{"formula": "Fe2Co3Si", "sg": "No. 65", "xc": "r2SCAN", "root-mean-square Fermi velocity [10⁵ m/s]": 6.37, "plasma frequency along a [eV]": 5.20, "plasma frequency along b [eV]": 5.23, "plasma frequency along c [eV]": 5.21}